AlN(10-10), with one F on each top Al and one H on each top N, N atom (bonded to 2 C and Hf; one of 3 alike) of intact adsorbed Hf(NMe2)4, θ = 1.08 nm⁻² by r2SCAN+rVV10 => r(N-C) 1.45 Å, r(N-Hf) 2.03 Å, perpendicular height above the outermost heavy atom of the adsorbate-free substrate 3.3 Å